Formula; Space group; Case; Method; Surface energy [J/m²]
NbTaHfC3(010); #44; 9.0 Å thin film; GGA-PBEsol; 1.75